Calculated properties

Within r2SCAN+U, orthorhombic MgNi₂O₃(O₂) (Cmcm, #63) is found to have a bulk modulus B of 74 GPa.